{"formula": "Al3Cu3AgPt5", "sg": "No. 10", "case": "biaxial ε_∥ = -1%, (100) plane", "xc": "DFT-PBEsol", "density of states within about 0.4 eV of the Fermi level [states/eV per atom]": 0.217, "energy relative to the unstrained cell [meV/atom]": 2.886, "mean in-plane stress, positive in tension [GPa]": -3.370}
{"formula": "LiNaO8Cl2", "sg": "No. 38", "case": "biaxial ε_∥ = -2.4%, (100) plane", "xc": "HSE03", "theoretical smallest direct gap [eV]": 7.537}